First-principles data

Na₃Sr₂CaSb₂Bi (No. 38), neutral missing bismuth atom (v_{Bi}), 36-atom supercell by DFT (LDA) (remark: doubtful) => net spin moment of the cell 0.153 μB, largest spin moment on one atom 0.016 μB
NaAlSi (No. 129), (100) slab, film thickness 12.3 Å by DFT (LDA) => density of states within about 0.2 eV of the Fermi level 0.105 states/eV per atom